Simulation summary

formula	symmetry	case	method	remark	result
a-InGaZnO4 at a low density of 5.53 g/cm³	-	Ga atom (bonded to 4 O; 3.14 Å from the defect) at interstitial H (charge -1; as H on metal; nearest metals Ga at 1.6 Å, Zn at 1.7 Å, Ga at 3.1 Å, Ga at 3.1 Å and Ga at 3.1 Å)	DFT-r2SCAN	such values missed their lab check; a learned potential made the glass; usually not the lowest form at this charge; the sign means little, as η is near 1	C_Q (e²qQ/h) of ⁷¹Ga -15.6 MHz; quadrupolar asymmetry 0.94
amorphous In-Ga-Zn oxide (In:Ga:Zn = 1:1:2)	-	O atom (neighbours Zn at 1.94 Å (which has 4 O), Zn at 2.02 Å (4 O), Zn at 2.05 Å (4 O), In at 2.14 Å (6 O)), defect-free, quenched sample 4, 1 eV broadening, energy scale calibrated to ZnO's measured peak	r2SCAN with half a core hole	not checked against measurements; a learned potential made the glass	peak absorption cross section at the oxygen K edge (1st peak out of 3) 1.34 Mb; O K-edge XAS peak cross-section (peak 2 of 3) 0.85 Mb; σ_peak (O K-edge XAS, peak 3 of 3) 0.79 Mb
shorted capacitor of polar (Pca21) Hf0.5Zr0.5O2 (001) on W(110) and under Mo(110)	-	8 cation planes thick, ordered alloy, bcc W and bcc Mo strained to fit the film, abrupt single-domain model, polarization counted from cubic fluorite, polarized away from the top interface	TASK on r2SCAN+rVV10 geometries	not checked against measurements; sensitive to the k-mesh	out-of-plane electric field E_film (negative if opposed to the polarization P) 1.4 MV/cm
CuAl2	I4/mcm	free-standing 0.99 nm thick (110) film, 9 atomic layers, both faces Al-terminated and cut 1.35 Å above the next Al layer, with 4.9 F atoms/nm² adsorbed in an ordered layer on the top face	RPBE on rescaled r2SCAN geometries	not checked against measurements	[E(slab + n F) − E(slab) − (n/2) E(F2)]/n without ZPE -4.35 eV
gaseous Ga(OH)2	-	name: dihydroxogallium	CCSD(T)//ωB97X-D3(BJ)	not checked against measurements	ionization energy without geometry relaxation 8.72 eV; IE_ad 7.77 eV; E(neutral) − E(anion) with both at the neutral equilibrium geometry 1.65 eV; EA_ad 2.10 eV; anion VDE 2.55 eV
amorphous multicomponent oxide with In, Ga and Zn cations in a mole ratio of 3:1:2	-	O atom (bonded to 3 In at 2.04 to 2.08 Å), defect-free, melt-quenched sample 3	LAK on r2SCAN geometries	such values missed their lab check; a learned potential made the glass	¹⁷O NMR quadrupolar coupling parameter C_Q 3.63 MHz
GaN capped with Si3N4 on its polar surfaces	-	N atom (bonded to 3 Si at 1.64 to 1.80 Å; 2.9 Å from the defect's centre; 4.3 Å into the amorphous Si3N4 from the interface at the Ga face (0001) of GaN) at an N vacancy (charge +1; 5.1 Å into the amorphous Si3N4 from the interface at the Ga face (0001) of GaN) in a stack	DFT-HSE06	one small model of the interface; includes a wider rearrangement of the stack; atoms move off their sites	IAO partial charge on N in the ground state -1.11 e
As-doped Si (Fd-3m, 7.7×10²⁰ cm⁻³, 1.56 at.% substitutional As)	-	periodic dopants in the neutral charge state, lattice vectors of the r2SCAN-relaxed undoped host, spin-orbit effects omitted	LAK on r2SCAN geometries	not checked against measurements	ratio of doped to pristine band group velocity at the Fermi level, with supercell folding corrected for 0.97; unfolded-band spectral weight at k_F 80 %; As-projected weight of the band at E_F 6.2 %; projected weight of the undoped band on the atom to be replaced, at the Fermi surface 1.6 %
dissociative attachment process e + SiF2I2 → I + SiF2I⁻ in the gas phase	-	-	PBE0-D3(BJ)//ωB97X-D3(BJ)	not checked against measurements	thermodynamic threshold (T = 0 K) 0.38 eV
reaction Ta((CH3)3CNH)(NH2)* → Ta((CH3)3CNH2)(NH)* on N-terminated ε-TaN(10-11)	-	-	r2SCAN+rVV10//rev-vdW-DF2	this method puts whole depositions too far uphill	energy change of the surface reaction, each species adsorbed on its own 0.35 eV
intermediate in the aqueous cleavage of the Si-N bond of Si(OPO(OH)2)(OH)2-NHSiH3 (a cluster model of nitride in phosphoric acid) by H3PO4	-	3 further explicit waters, etchant at 1 mol/L, associative path; at this point: adduct	B3LYP-D4/C-PCM	-	d(Si–N) for the bond to the leaving group 1.953 Å
diffusion of the W self-interstitial along the coincidence interface of tetragonal WSi2(110) with N-terminated TiN(111)	-	matched at 4:9 surface cells, rotated by 0.2°, TiN strained by 1.2% and 0.4%	DFT-PBEsol	the same calculation in r2SCAN missed its lab check; an idealized interface; a path might leave an antisite behind	minimum migration barrier over directions, relative to the bulk value 1.02 eV; migration barrier in the easiest direction minus the bulk's, plus the segregation energy -8.07 eV